Q: What does r2SCAN+rVV10 give for triclinic C12H8N6O2S2 (P-1)?
A: The volume is 10 Å³/atom.

Q: What does r2SCAN+rVV10 give for monoclinic K2CeBr4Cl2 (C2/m)?
A: The field gradient Vzz (Br) is 5.09 ×10²¹ V/m², the field gradient's asymmetry (Br) is 0.65, the quadrupole coupling size (Br) is 38.0 MHz, the highest NQR line (Br) is 20.3 MHz, the field gradient Vzz (Cl) is 2.11 ×10²¹ V/m² and the field gradient's asymmetry (Cl) is 0.49.

Task: estimate the r²SCAN result for tetragonal Zr3Mn2Fe (P4/mmm).
Answer: field gradient Vzz (Mn) 0.04 ×10²¹ V/m²

Task: estimate the r²SCAN result for Ba2PaO3N (Immm).
Answer: field gradient Vzz (Ba) -13.1 ×10²¹ V/m², field gradient's asymmetry (Ba) 0.51, quadrupole coupling size (Ba) 74.9 MHz, highest NQR line (Ba) 39.1 MHz, field gradient Vzz (Pa) -3.47 ×10²¹ V/m² and field gradient's asymmetry (Pa) 0.58

Q: What does r²SCAN give for NbCoAu (I4mm)?
A: The formation energy is -0.1 eV/atom.

Task: estimate the r²SCAN result for tetragonal YPtCuGa2 (P4/nmm).
Answer: volume 18 Å³/atom

Task: estimate the r²SCAN result for V6Al2Sn (C2/m).
Answer: bulk modulus 112 GPa

Task: estimate the r2SCAN+SOC result for monoclinic Cs6Au2Br3Cl (C2/m).
Answer: r2SCAN gap with the coupling 3.50 eV